Computed values

Q: What does HSE06 ΔSCF on r2SCAN+rVV10 geometries give for a C atom (in C16H40N4Ta, which has no bond to the surface; bonded to 3 H and C; one of 9 alike) of reacted Ta(NtBu)(NEt2)3 (turned into C16H40N4Ta (with H from the slab, with no bond to the surface)) on β-Si$_{3}$N$_{4}$ (0001) with surface densities of 6.0 nm⁻² for OH and 6.0 nm⁻² for NH (adsorbate coverage of 0.67 per nm²) (remark: its lab check passed, but had no case like this; the surface is metastable, as it has a lower form; other products may be lower)?
A: The C 1s core-level binding energy (CLBE, from the surface's pre-adsorption vacuum level, aligned to one measured peak) is 290.86 eV.

Task: estimate the r2SCAN ΔSCF on r2SCAN+rVV10 geometries result for a C atom (in C4H10GaO3; bonded to 2 H, C and Ga) of the adsorbed product of the step O-GaEt2* + O3 → O-GaEt(OOOEt)* (earlier: GaEt3 binds at O-H and loses Et as C2H6) on α-cristobalite SiO$_{2}$(101) surface with 4.9 single silanol groups per nm² (adsorbate coverage of 0.61 per nm²) (remark: its lab check passed, but had no case like this; the product may have lower forms).
Answer: C 1s core-level binding energy (CLBE, from the surface's pre-adsorption vacuum level, aligned to one measured peak) 289.83 eV

Task: estimate the r2SCAN ΔSCF on r2SCAN+rVV10 geometries result for a C atom (in C2H3O2; bonded to 2 O and C) of reacted acetic acid (split into C2H3O2 (on Al) and H (on O)) on bare α-Al2O3(1-102) (coverage 0.82 per nm²) (remark: other products may be lower; less sure, as electrons probably drifted into a level that the hole pulls down).
Answer: C 1s core-level binding energy (CLBE, from the surface's pre-adsorption vacuum level, aligned to one measured peak) 294.56 eV

Q: What does RPBE ΔSCF on r2SCAN+rVV10 geometries give for a C atom (bonded to 3 F, and to Ru of the surface) of intact adsorbed CF3 on (2×2)-O_hcp/Ru(0001) at θ_O = 0.25 (adsorbate coverage of 0.99 per nm²) (remark: its lab check passed, but had no case like this)?
A: The C 1s core-level binding energy relative to E$_{F}$ (calibrated against one experimental peak) is 288.85 eV.

Task: estimate the HSE06 ΔSCF on r2SCAN+rVV10 geometries result for a C atom (in C6H16NSi; bonded to 3 H and C; one of 4 alike) of reacted SiH3(NiPr2) (split into C6H16FNSi (with F from the slab, with no bond to the surface) and H (on Si)) on Si(100)-(2×1) with the dangling bond of every dimer atom saturated by one F (adsorbate coverage of 0.85 per nm²) (remark: its lab check passed, but had no case like this; other products may be lower).
Answer: C 1s core-level binding energy (CLBE, from the surface's pre-adsorption vacuum level, aligned to one measured peak) 290.13 eV

Task: estimate the HSE06 ΔSCF on r2SCAN+rVV10 geometries result for a C atom (in C10H30N5Ta; bonded to 3 H and N; one of 10 alike) of reacted Ta(NMe2)5 (split into C8H24N4Ta (on Hf and O) and C2H6N (on Hf)) on pristine (001) facet of m-HfO$_{2}$ (adsorbate coverage of 0.95 per nm²) (remark: its lab check passed, but had no case like this; the surface is metastable, as it has a lower form; includes a rearrangement of the slab; other products may be lower).
Answer: C 1s core-level binding energy (CLBE, from the surface's pre-adsorption vacuum level, aligned to one measured peak) 290.60 eV